Calculated properties

compound, symmetry, method, remark, formation energy [eV per atom]
MgTiZnGa, "Pmmm, no. 47", hybrid DFT (HSE06), -, -0.26
Pb2GeSi2, R-3m, TPSS, doubtful: it includes the strain energy of another functional's geometry, 0.29
Ni7PdSi4, "I-42m, no. 121", DFT (r2SCAN), -, -0.40
MgZr2Au, "P4mm, no. 99", WC, -, -0.33
Rb2YSbTe4, "P2/m, no. 10", optB88-vdW, -, -1.09
MgCdSTe, "P3m1, no. 156", PBEsol+D3(BJ), -, -0.71
V4GaGeC2, P-6m2, AM05, -, -0.59
HgZrF6, R-3, DFT-PBEsol, -, -2.84